First-principles data

CdCu2O3 (space group No. 156) by PBE → density of states within about 0.2 eV of the Fermi energy 0.851 states/eV per atom, spin polarization near EF -28.17 %, largest on-site spin moment 0.409 μB
Ca3TiCAs2 (space group P-6m2), at 2 GPa by PBE (remark: not the ground state) → density of states within about 0.2 eV of the Fermi energy 0.556 states/eV per atom, spin polarization near EF 7.23 %, largest on-site spin moment 0.543 μB
TiWS3Se (space group No. 156), -0.75% (0001) biaxial strain by GFN1-xTB (tight binding) → density of states within about 0.2 eV of the Fermi energy 0.449 states/eV per atom, energy relative to the unstrained structure 1.241 meV atom⁻¹, avg. in-plane stress (+ = tension) -1.525 GPa
B2NAs (space group No. 8), at the lattice parameters of B2NP by PBE → density of states within about 0.2 eV of the Fermi energy 0.158 states/eV per atom, ⟨vF⟩ 5.567 10⁵ m/s